DFT results

Within r2SCAN meta-GGA, Cd5HgS3Se3 [No. 156] is found to have a unit-cell parameter a of 4.260 Å and a lattice constant c of 20.84 Å. Zn substituting for In (ZnIn) in CuAu-ordered CuInS2 [No. 115] (1 in every 8 substituted) was studied in r2SCAN meta-GGA, where its unit-cell parameter a equals 3.903 Å, its lattice constant c equals 5.475 Å, its ⟨d⟩ from the doped site to its 4 NNs equals 2.347 Å and its relative variation of the volume per atom equals -1.720 %. Within HSE06 hybrid DFT, CaAlSiN3 [No. 4] is found to have a unit-cell parameter a of 5.645 Å, a lattice parameter b of 5.035 Å, a lattice constant c of 5.662 Å, a density ρ of 3.257 g cm⁻³, a nearest-neighbor distance averaged over all atoms of 1.867 Å and a ∠(a, c) of the conventional cell of 119.6 °. Experiment gives CaAlSiN3 (Cmc21) a density of 3.26 g/cm³ (Eu2+-activated phosphor). Within GGA-PBEsol, In substituting for Ni (4-fold site) in Ni2VS4 [Imma] (1 in 8) is found to have a unit-cell parameter a of 6.496 Å, a lattice parameter b of 6.883 Å, a lattice constant c of 9.824 Å, a ⟨d⟩ from the doped site to its 4 NNs of 2.427 Å and a relative variation of the volume per atom of 4.919 %. Within r2SCAN+D3(BJ), Sn substituting for Ta (SnTa) (site 1 of 2) in 4Hc-TaSe2 (1 in every 12 substituted) is found to have a unit-cell parameter a of 3.477 Å, a lattice constant c of 25.68 Å, a ⟨d⟩ from the doped site to its 6 NNs of 2.758 Å and a relative variation of the volume per atom of 1.847 %. Within r2SCAN meta-GGA, Ti2FePtSb2 [No. 43] is found to have a unit-cell parameter a of 8.562 Å, a lattice parameter b of 8.568 Å and a lattice constant c of 11.96 Å. Within r2SCAN meta-GGA, Pd2AuBi [Fm-3m] is found to have a unit-cell parameter a of 6.631 Å. Cd substituting for Mg (CdMg) (site 1 of 2) in Mg4Sc5Ni [No. 123] (12.5% Cd doping) was studied in GGA-PBEsol, where its unit-cell parameter a equals 3.193 Å, its lattice constant c equals 20.65 Å, its ⟨d⟩ from the doped site to its 12 NNs equals 3.125 Å and its relative variation of the volume per atom equals -1.060 %. Within HSE06 hybrid DFT, Al substituting for Ga in rock-salt GaN [Fm-3m] (6.25% Al) is found to have a unit-cell parameter a of 4.199 Å, a ⟨d⟩ from the doped site to its 6 NNs of 2.064 Å and a relative variation of the volume per atom of -0.724 %. Within GGA-PBEsol, Cr substituting for As (CrAs) in luzonite Cu3AsS4 (1 in every 4 substituted) is found to have a unit-cell parameter a of 5.209 Å, a lattice constant c of 10.37 Å, a ⟨d⟩ from the doped site to its 4 NNs of 2.161 Å and a relative variation of the volume per atom of -1.300 %. Within r2SCAN meta-GGA, WO3 [No. 129] is found to have a unit-cell parameter a of 5.327 Å and a lattice constant c of 3.949 Å. In experiments on WO3 (P4/nmm), a = 5.25, c = 3.915 Å (α (tetragonal), phase stable 720 to 900 C). CuIrS2 [No. 12] was studied in HSE06 hybrid DFT, where its unit-cell parameter a equals 12.42 Å, its lattice parameter b equals 3.565 Å, its lattice constant c equals 6.278 Å, its density ρ equals 7.872 g cm⁻³, its nearest-neighbor distance averaged over all atoms equals 2.277 Å and its ∠(a, c) of the conventional cell equals 103.9 °. Within r2SCAN meta-GGA, Cs2PdH4 [P42/mnm] is found to have a unit-cell parameter a of 6.201 Å, a lattice constant c of 8.917 Å, a density ρ of 3.645 g cm⁻³, a nearest-neighbor distance averaged over all atoms of 2.079 Å and a mean nearest-neighbour (NN) distance of cesium for a coordination number of 8 of 3.164 Å. Mg2YIn3 [No. 65] was studied in r2SCAN meta-GGA, where its unit-cell parameter a equals 4.557 Å, its lattice parameter b equals 13.88 Å, its lattice constant c equals 4.470 Å, its density ρ equals 5.661 g cm⁻³, its nearest-neighbor distance averaged over all atoms equals 3.140 Å and its min. internuclear distance equals 3.111 Å. Within r2SCAN meta-GGA, A-type Y2O3 is found to have a unit-cell parameter a of 3.656 Å and a lattice constant c of 5.846 Å. Sc3MoN4 [No. 13] was studied in r2SCAN meta-GGA, where its unit-cell parameter a equals 5.451 Å, its lattice parameter b equals 6.274 Å, its lattice constant c equals 5.358 Å, its density ρ equals 5.504 g cm⁻³, its nearest-neighbor distance averaged over all atoms equals 2.173 Å and its ∠(a, c) of the conventional cell equals 109.2 °. Zr substituting for Hf (9-fold site) in Hf3CuGa3 [C2/m] (1 in 18) was studied in r2SCAN meta-GGA, where its unit-cell parameter a equals 9.984 Å, its lattice parameter b equals 3.969 Å, its lattice constant c equals 13.04 Å, its ⟨d⟩ from the doped site to its 9 NNs equals 2.877 Å and its relative variation of the volume per atom equals 0.202 %. W2MoSe2Te4 [No. 156] was studied in r2SCAN+rVV10, where its unit-cell parameter a equals 3.457 Å and its lattice constant c equals 21.53 Å. Li substituting for Zn (LiZn) in HfIr2Zn [No. 225] (1 in every 8 substituted) was studied in r2SCAN meta-GGA, where its unit-cell parameter a equals 6.263 Å, its ⟨d⟩ from the doped site to its 8 NNs equals 2.701 Å and its relative variation of the volume per atom equals -0.304 %. Within r2SCAN meta-GGA, Li substituting for Au (LiAu) in ZrAuGe2 [No. 123] (1 in every 8 substituted) is found to have a unit-cell parameter a of 4.324 Å, a lattice constant c of 3.805 Å, a ⟨d⟩ from the doped site to its 12 NNs of 2.915 Å and a relative variation of the volume per atom of -0.437 %. Within r2SCAN meta-GGA, As substituting for Ni in NiB [Cmcm] (1 in 12) is found to have a unit-cell parameter a of 3.032 Å, a lattice parameter b of 7.272 Å, a lattice constant c of 3.005 Å, a ⟨d⟩ from the doped site to its 7 NNs of 2.227 Å and a relative variation of the volume per atom of 4.881 %. Ag2HgGeSTe3 [No. 8] was studied in HSE06 hybrid DFT, where its unit-cell parameter a equals 9.028 Å, its lattice parameter b equals 8.775 Å, its lattice constant c equals 7.506 Å, its density ρ equals 6.203 g cm⁻³, its nearest-neighbor distance averaged over all atoms equals 2.511 Å and its mean nearest-neighbour distance of Ge equals 2.191 Å. In substituting for Al (InAl) in CaAl2Se4 [No. 66] (1 in every 12 substituted) was studied in r2SCAN meta-GGA, where its unit-cell parameter a equals 6.278 Å, its lattice parameter b equals 10.70 Å, its lattice constant c equals 10.70 Å, its ⟨d⟩ from the doped site to its 4 NNs equals 2.577 Å and its relative variation of the volume per atom equals 0.936 %. Ru substituting for Co (RuCo) (next to 8 Co) in Fe3Co5 [No. 166] (1 in every 20 substituted) was studied in r2SCAN meta-GGA, where its unit-cell parameter a equals 4.015 Å, its lattice constant c equals 19.66 Å, its ⟨d⟩ from the doped site to its 8 NNs equals 2.494 Å and its relative variation of the volume per atom equals 1.319 %.